Compound	Symmetry	System	Method	Remark	Result
CuI₂Br(001)	P2₁/m, #11	10.3 Å thick	r2SCAN+D3(BJ)-ATM	-	surface energy per unit area 0.24 J/m2
Ga₇P₆As	Cm, #8	neutral antisite arsenic on the phosphorus sublattice (As_P) (site 6 of 6), 28-atom supercell, elemental reference states	GGA-PBEsol	doubtful: it relaxed to a cell whose proportions differ from the given one's by over 8%	energy of formation 0.23 eV